1. MoIr in No. 51: DFT (PBEsol) (remark: doubtful: two programs disagree under PBEsol) refractive index at 589 nm 4.178, extinction coefficient at 589 nm 3.982, extinction coefficient at 193 nm 2.526
2. MgV₄Co₅ in No. 123: r2SCAN meta-GGA (remark: doubtful: two programs disagree under PBEsol) refractive index at 589 nm 4.755, extinction coefficient at 589 nm 3.211, refractive index at 193 nm 1.014, extinction coefficient at 193 nm 2.190
3. Au₂AgCu₂In in No. 187: DFT (PBEsol) refractive index at 589 nm 1.748, extinction coefficient at 193 nm 1.625
4. Ta₃Pt₅ in No. 65: DFT (PBEsol) (remark: doubtful) refractive index at 589 nm 3.752, extinction coefficient at 589 nm 3.725, refractive index at 193 nm 1.671, extinction coefficient at 193 nm 2.364
5. V₂Al in No. 63: r2SCAN meta-GGA refractive index at 589 nm 3.386, refractive index at 193 nm 1.710, extinction coefficient at 193 nm 2.095
6. Hf₅Si₃ in No. 193: r2SCAN meta-GGA (remark: doubtful: two programs disagree under PBEsol) refractive index at 589 nm 3.660, extinction coefficient at 589 nm 3.125
7. VMo₃ in No. 225, P = 7.5 GPa: r2SCAN meta-GGA (remark: doubtful: two programs disagree under PBEsol) refractive index at 589 nm 3.763, extinction coefficient at 589 nm 3.872, extinction coefficient at 193 nm 3.326
8. V₃Mo₅ in No. 123: DFT (PBEsol) (remark: doubtful: two programs disagree under PBEsol) refractive index at 589 nm 3.755, extinction coefficient at 589 nm 3.548, extinction coefficient at 193 nm 2.644
9. HgSnSe in P4/nmm: MGGAC (remark: doubtful) refractive index at 589 nm 3.976, extinction coefficient at 589 nm 3.281
10. Nb5Mo3 in P4/mmm: DFT (PBEsol) (remark: doubtful: two programs disagree under PBEsol) refractive index at 589 nm 3.311, extinction coefficient at 589 nm 3.632
11. VZrCN in No. 99, at the lattice parameters of TiZrCN: r2SCAN meta-GGA refractive index at 589 nm 2.782, refractive index at 193 nm 2.019, extinction coefficient at 193 nm 1.884
12. antiperovskite Co₄N, P = 16 GPa: r2SCAN meta-GGA refractive index at 589 nm 2.488, refractive index at 193 nm 1.461
13. ScTiRu₆B in No. 131: DFT (PBEsol) (remark: doubtful: two programs disagree under PBEsol) refractive index at 589 nm 3.738
14. MgMn₂Rh₃ in No. 123: r2SCAN meta-GGA (remark: doubtful: two programs disagree under PBEsol) refractive index at 589 nm 2.334
15. LaSbS in No. 59, at the lattice parameters of LaAsS: DFT (PBEsol) (remark: doubtful) refractive index at 589 nm 2.496, extinction coefficient at 589 nm 1.947